Simulation summary

rock-salt HgTe by GGA-PBE -> lattice constant a 6.144 Å, density 9.397 g/cm³, mean distance to the nearest neighbour 3.072 Å [observed: HgTe (F-43m): density 8.08 g/cm³ (single crystal, 298 K)]
Sc4YN5 (I4/mmm) by GGA-PBEsol -> calculated band gap 0.0 eV
InGa4Al3Sb8 (R3m), at 1 GPa by GGA-PBEsol -> change in volume -1.861 %
Pb<sub>3</sub>Si (No. 160) by r²SCAN -> density of states within about 0.2 eV of the Fermi level 0.224 states/eV per atom